{"formula": "Ba₄InTaO₈", "sg": "Cmmm, orthorhombic", "xc": "r2SCAN", "electron effective mass mn* (density of states) [m_e]": 0.59, "conduction band effective density of states Nc at 300 K [cm^-3]": 1.1e+19, "energy separation to the next conduction band [eV]": 0.52, "hole mass [m_e]": 2.3, "hole DOS effective mass [m_e]": 2.4, "effective density of states at the valence band edge at 300 K [cm^-3]": 9.3e+19}
{"formula": "LiBaNb2O6F", "sg": "I-4m2", "xc": "r2SCAN", "electron effective mass mn* (density of states) [m_e]": 1.8, "conduction band effective density of states Nc at 300 K [cm^-3]": 6e+19, "energy separation to the next conduction band [eV]": 0.01, "hole mass [m_e]": 1.6, "hole DOS effective mass [m_e]": 3.7, "effective density of states at the valence band edge at 300 K [cm^-3]": 1.8e+20}
{"formula": "Fe₂I₅Br", "sg": "P1, triclinic", "xc": "r²SCAN+U+rVV10", "electron effective mass mn* (density of states) [m_e]": 7.7, "conduction band effective density of states Nc at 300 K [cm^-3]": 5.4e+20, "energy of the next same-spin conduction band above the lowest conduction band [eV]": 0.12, "hole mass [m_e]": 2.1, "hole DOS effective mass [m_e]": 3.1, "effective density of states at the valence band edge at 300 K [cm^-3]": 1.4e+20}
{"formula": "Sr₃Cu₂Fe₂O₅S₂", "sg": "I4/mmm, tetragonal", "xc": "r2SCAN", "electron effective mass mn* (density of states) [m_e]": 29, "conduction band effective density of states Nc at 300 K [cm^-3]": 3.8e+21, "energy of the next same-spin conduction band above the lowest conduction band [eV]": 0.00, "hole mass [m_e]": 1.4, "hole DOS effective mass [m_e]": 4.0, "effective density of states at the valence band edge at 300 K [cm^-3]": 2e+20}
{"formula": "Mo₂OF₈", "sg": "C2/m, monoclinic", "xc": "r²SCAN+U+rVV10", "electron effective mass mn* (density of states) [m_e]": 4.8, "conduction band effective density of states Nc at 300 K [cm^-3]": 2.6e+20, "energy of the next same-spin conduction band above the lowest conduction band [eV]": 0.15, "spin splitting between the conduction band edges [eV]": 0.93, "hole mass [m_e]": 18, "hole DOS effective mass [m_e]": 12}
{"formula": "Cs₂KTlO₃", "sg": "C2/m, monoclinic", "xc": "r²SCAN+rVV10", "electron effective mass mn* (density of states) [m_e]": 0.51, "conduction band effective density of states Nc at 300 K [cm^-3]": 9.2e+18, "energy separation to the next conduction band [eV]": 1.48, "hole mass [m_e]": 7.5, "hole DOS effective mass [m_e]": 11, "effective density of states at the valence band edge at 300 K [cm^-3]": 9.8e+20}
{"formula": "BiAuBr₆", "sg": "P-1, triclinic", "xc": "r²SCAN+rVV10", "electron effective mass mn* (density of states) [m_e]": 3.7, "conduction band effective density of states Nc at 300 K [cm^-3]": 1.8e+20, "energy separation to the next conduction band [eV]": 0.08, "hole mass [m_e]": 4.0, "hole DOS effective mass [m_e]": 4.5, "effective density of states at the valence band edge at 300 K [cm^-3]": 2.4e+20}
{"formula": "Y₄Ga₂O₉", "sg": "P2₁/c, monoclinic", "xc": "r2SCAN", "electron effective mass mn* (density of states) [m_e]": 0.49, "conduction band effective density of states Nc at 300 K [cm^-3]": 8.6e+18, "energy separation to the next conduction band [eV]": 0.85, "hole mass [m_e]": 2.0, "hole DOS effective mass [m_e]": 3.2, "effective density of states at the valence band edge at 300 K [cm^-3]": 1.4e+20}